DFT results

compound	space group	case	theory	remark	result
2×1-reconstructed Si(001), otherwise H-terminated	-	reaction GeCl4(g) → GeCl3* + Cl* (dissociative adsorption) at the two atoms of one dimer (bare Si and bare Si), 2.36 nm² cell	RPBE//r2SCAN+rVV10	not checked against measurements	reactant adsorption energy (negative if bound) 0.29 eV; ΔE<sub>rxn</sub> from the separated reactants to the product -2.17 eV
phenol adsorbed on fluorinated α-Al2O3(0001), with 15.3 bridging F per nm²	-	coverage 0.73 per nm², intact	rev-vdW-DF2//r2SCAN+rVV10	not checked against measurements	E<sub>ad</sub> (negative values indicate attraction to the surface) -0.38 eV
the gas-phase reaction CO → C + O	-	-	ωB97M-V//PBE0-D3(BJ)	not checked against measurements	heat of reaction, ΔH, at 298 K 1078.7 kJ/mol
WOF<sub>4</sub>(ads) on Si-terminated WSi<sub>2</sub>(112), tetragonal phase	-	-	RPBE//rev-vdW-DF2	the same calculation in rev-vdW-DF2 missed its lab check	adsorption energy, with more negative values meaning stronger binding -0.02 eV; formation energy (reference phases: W(s), HF(g), H<sub>2</sub>O(g), H<sub>2</sub>(g)) -2.09 eV
monoclinic hafnium oxide	-	Au substituting for Hf, net spin 0 μB at charge +1 and 1 μB at charge 0, in a metastable form at charge 0	r2SCAN	one charge is never the lowest (negative U); from an extrapolated curve; such barriers missed their lab check, and real ones can be far lower	classical barrier to electron trapping by the defect in charge state +1, from configuration-coordinate curves 1.45 eV
InGaZnO<sub>4</sub> in the amorphous phase	-	O atom (bonded to 1 In, 1 Ga and 2 Zn; 2.53 Å from the defect) at interstitial H (charge +1; as a hydroxyl; nearest metals Ga at 2.4 Å, Zn at 2.5 Å, Zn at 2.7 Å, Zn at 2.8 Å and Ga at 2.9 Å)	LAK on r2SCAN geometries	such values missed their lab check; a learned potential made the glass; includes a lasting rearrangement of the glass	¹⁷O NMR quadrupolar coupling parameter C_Q -2.99 MHz
CH<sub>3</sub>NCH<sub>2</sub>/MoSi<sub>2</sub>(10-11) (hexagonal phase, Si termination)	-	-	rev-vdW-DF2	this method missed its lab check on binding energies	ΔG<sub>ads</sub> (harmonic approximation, 200 °C, 10 Pa) -0.54 eV; ΔG<sub>ads</sub> (harmonic approximation, 300 °C, 10 Pa) -0.26 eV; ΔG<sub>ads</sub> (harmonic approximation, 400 °C, 10 Pa) 0.02 eV
tricarbonyl(2,3-dimethylbutadiene)ruthenium adsorbed on α-cristobalite SiO2(101) with 2.4 OSiMe3 and 2.4 OH per nm²	-	coverage 0.61 per nm², intact	ωB97M-V//r2SCAN+rVV10	not checked against measurements; distant slab atoms move, so it may depend on the cell's size; one of several forms of this termination	E<sub>ad</sub> (negative values indicate attraction to the surface) -0.68 eV
nonpolar layered hexagonal GaN in which the layers are held flat, calcium substitutes for 6.25% of the cations and 2.08% of the nitrogen sites are left empty to compensate	-	stress-free, one quasi-random Ga45Ca3N47 cell	r2SCAN+rVV10	the same calculation in HSE06 missed its lab check	theoretical band gap (counting any defect levels) 0.94 eV
CuCl2(001)	-	reaction Cu* + 2 Cl* + 2 CH3OH(g) → Cu vacancy + Cu(OCH3)2(g) + 2 HCl(g) at a top Cu atom (originally bonded to 4 Cl), 1.67 nm² cell	r2SCAN+rVV10	this method missed its lab check on which materials etch; a lower magnetic state may exist	overall energy of reaction per atom etched 4.92 eV
wurtzite GaN	P63mc	Cl migration by the interstitial mechanism, path: the lowest for long-range travel within one plane, charge -1	r2SCAN	a rival form or path lies close; not checked against measurements	pressure derivative of the migration barrier, dE_m/dP 4.9 Å3; rate of change of the diffusion barrier with equibiaxial tensile strain in the (001) plane -154 meV/%; lowest (signed) strain coefficient of the migration energy among orientations, under uniaxial tension along [100] -63 meV/%; highest change in migration barrier per unit tensile strain over all orientations, uniaxial stress along [100] -30 meV/%
SrTiO<sub>3</sub>/BaTiO<sub>3</sub> superlattice (perovskite structure, (110) orientation)	-	1 and 1 cation planes in turn, stress-free, space group Pm, pseudocubic axes a ≤ b	PBEsol on r2SCAN+rVV10 geometries	not checked against measurements	site-averaged aa component of the Ti Born effective charge tensor 6.54 e; average Born effective charge of Ti along the b axis 6.54 e; average dynamical effective charge of titanium in the c direction 6.96 e; site-averaged aa component of the O Born effective charge tensor -3.07 e; average Born effective charge of O along the b axis -3.07 e; average dynamical effective charge of oxygen in the c direction -3.21 e
titanium disilicide (TiSi<sub>2</sub>)	Fddd, orthorhombic	freestanding (001) thin film (t = 1.7 nm), with a the shortest axis and c the longest, 8 atomic layers, with 5.1 O atoms/nm² adsorbed in an ordered layer on the top face, 300 K, current along [1-10]	PBEsol on rescaled r2SCAN geometries	not checked against measurements	conductance per unit width in the ballistic limit (Fermi energy shifted by -0.2 eV) 11.0 G₀/nm; conductance per unit width in the ballistic limit (Fermi energy shifted by -0.1 eV) 10.2 G₀/nm; conductance per unit width in the ballistic limit (Fermi energy shifted by +0.1 eV) 9.42 G₀/nm; conductance per unit width in the ballistic limit (Fermi energy shifted by +0.2 eV) 9.39 G₀/nm
Al<sub>3</sub>Os<sub>2</sub>	I4/mmm, tetragonal	randomly located osmium vacancy defects (V_Os), 6.0 per 100 lattice sites, or 15% of the Os sites	r2SCAN on PBEsol geometries	-	density of states at the Fermi level 0.30 states/(eV atom)
θ-copper dialuminide	I4/mcm, tetragonal	Cu-on-Al antisite	r2SCAN	not checked against measurements	defect relaxation volume -4.3 Å3; dE_f/dε for biaxial strain in the (001) plane, tension positive -2 meV/%; formation energy change per unit tensile strain under [100] uniaxial stress -1 meV/%
bare molybdenum(110)	-	reaction Ru(EtCp)2 → Ru(EtCp)* + EtCp* (Ru(EtCp)2 = bis(ethylcyclopentadienyl)ruthenium), 1.12 nm² cell, gas at 10 Pa	transition-state theory on rev-vdW-DF2//r2SCAN+rVV10	this method missed its lab check on sticking probabilities; a higher saddle may lie on the way; crowded by its periodic images; the adsorbed molecule has a nearly broken bond; with estimated vibrations	log10 of the surface reaction rate constant relative to the adsorbed state, k in s⁻¹, T = 250 °C 5.2
zinc-blende GaN doped with 6.25% Zn on the cation sublattice and compensated by 2.08% vacancies on the N sublattice	-	stress-free, one quasi-random Ga45Zn3N47 cell	HSE06 on r2SCAN+rVV10 geometries	not checked against measurements	valence-band maximum relative to that of the wurtzite phase, aligned at the anions 0.09 eV; ΔCBM vs. wurtzite, anion alignment 0.03 eV
gas-phase reaction CoCp(CO) + HOSiH2OSiH2OH → CoH(OSiH2OSiH2OH)Cp(CO)	-	second reactant: a molecular model of a pair of neighbouring silanols; surface modeled: silica	ωB97X-D3(BJ)	-	r(H···O) in the product (cleaved bond) 2.36 Å; Mayer bond order of the broken H-O bond in the product 0.00; length of the newly formed Co–H bond in the product 1.44 Å; MBO of the newly formed Co–H bond in the product 0.83; length of the newly formed Co–O bond in the product 1.89 Å; MBO of the newly formed Co–O bond in the product 0.68
RuTi	Pm-3m	Ru migration by the vacancy mechanism, self-diffusion, rich limits set by the pure elements or spontaneous vacancies, ignoring other compounds	RPBE on r2SCAN geometries	the same calculation in r2SCAN missed its lab check; an upper bound; diffusion in real samples may be far faster	Ru-rich activation energy for diffusion via equilibrium vacancies 6.46 eV; Ti-rich activation energy for diffusion via equilibrium vacancies 4.98 eV
molecular O<sub>2</sub> trapped interstitially in an amorphous In/Ga/Zn oxide, In:Ga:Zn = 2:1:3	-	charge -1, as a superoxide ion, with O bonded to Zn at 2.01 Å, and O bonded to Ga at 2.14 Å, Zn at 2.31 Å	r2SCAN	a learned potential made the glass	bond length d(O-O) 1.322 Å; highest defect-mode frequency in the harmonic, fixed-host approximation 1173 cm⁻¹; average Bader charge of those O atoms -0.40 e
the gas-phase dissociative electron attachment e⁻ + Ge(OH)(OtBu) → Ge(OH) + OtBu⁻	-	-	B2GP-PLYP-D3(BJ)//ωB97X-D3(BJ)	not checked against measurements	minimum energy thermochemically required for the reaction at 0 K 2.31 eV
bare Cu(111)	-	reaction [C5H9O2]* + HfCp(NMe2)3 → NMe2* + [C5H9O2]Hf(C5H5)(NMe2)2* (HfCp(NMe2)3 = (cyclopentadienyl)tris(dimethylamido)hafnium) at a full inhibitor layer of pivalic acid (bound by tBuCOOH → C5H9O2* + ½ H2; 3.4 per nm²), less one molecule per cell,, 1.48 nm² cell, gas at 10 Pa	transition-state theory on optB88-vdW//r2SCAN+rVV10	not checked against measurements; a lower path may exist; a product has no bond to the surface, and might desorb; with estimated vibrations	log10(net TOF / s⁻¹) at 150 °C, without competing reactions -7.9; log10(net TOF / s⁻¹) at 250 °C, without competing reactions -6.6; log10(net TOF / s⁻¹) at 350 °C, without competing reactions -5.9
gas-phase reaction TaF4(NEtMe) → TaHF4 + MeN=CHMe	-	-	CCSD(T)//PBE0-D3(BJ)	not checked against measurements; the saddle lies below the separated products	single-step enthalpy barrier at 298 K 168.0 kJ/mol
gas-phase reaction CH3CHNH → CH3CN + H2	-	-	CCSD(T)//PBE0-D3(BJ)	the same calculation in ωB97M-V missed its lab check on main-group barriers	single-step activation enthalpy at 298 K 388.1 kJ/mol
bare W(110)	-	reaction MoOF4 → MoF4* + O* at a full inhibitor layer of (dimethylamino)trimethylsilane (bound by SiMe3(NMe2) → SiC5H14N* + ½ H2; 2.0 per nm²), less one molecule per cell,, 1.48 nm² cell	r2SCAN+rVV10	not checked against measurements; from a constrained structure, not a true saddle; its electronic state is in doubt	transition-state energy relative to the separated reactants -4.90 eV; inhibitor-induced shift in transition-state energy (inhibited minus uninhibited surface, each at its best site) -0.63 eV
beta-Si3N4	P63/m	Pd on Si's site, net spin 3 μB at charge -1 and 2 μB at charge -2	r2SCAN	the spin is unsure; from an extrapolated curve; such barriers missed their lab check, and real ones can be far lower	classical barrier to electron trapping by the defect in charge state -1, from configuration-coordinate curves 1.84 eV; classical hole-capture energy barrier from the crossing of the configuration-coordinate curves, initial charge -2 1.03 eV
the reaction CH2C(C)C* → CHC(C)C* + H* on Ni(111)	-	-	optB88-vdW//rev-vdW-DF2	not checked against measurements	Δ<sub>r</sub>E for separately adsorbed species 0.53 eV
reactant complex of the gas-phase oxidative addition RhCp(CO) + HI → RhHCpI(CO)	-	singlet	r2SCAN-D4//ωB97X-D3(BJ)	not checked against measurements	H(298 K) − ΣH(free reactants, 298 K) -105.2 kJ/mol
gas-phase reaction SiMe3(NHEt) → SiHMe3 + HN=CHMe	-	-	CCSD(T)//PBE0-D3(BJ)	not checked against measurements	ΔrH(298 K) 142.5 kJ/mol
free pair of neutral potassium and germanium atoms	-	lowest electronic state found, relative to the separate atoms	scalar-relativistic CCSD(T)	not checked against measurements	two-body interaction energy at 0.2 Å separation 11247.3 eV; two-body interaction energy at 0.25 Å separation 6870.7 eV; two-body interaction energy at 0.3 Å separation 4441.0 eV; two-body interaction energy at 0.35 Å separation 3031.1 eV; two-body interaction energy at 0.4 Å separation 2169.6 eV; two-body interaction energy at 0.45 Å separation 1596.4 eV
gaseous WF4Cl	-	name: chlorotetrafluorotungsten	ωB97X-D3(BJ)	-	max. bond angle F-W-F 176 °
interstitial O in amorphous In-Ga-Zn-O with an In:Ga:Zn atomic ratio of 1:3:6	-	at a site where it rests at charge 0 as a peroxide ion, with O bonded to Ga at 1.92 Å, Zn at 2.02 Å, and O bonded to Zn at 2.05 Å, Zn at 2.06 Å, In at 2.65 Å	HSE06	a learned potential made the glass; not checked against measurements, and a related check on crystals missed; the RPA puts such levels lower in energy; one site in one model	(0/2-) transition level below the conduction band 1.14 eV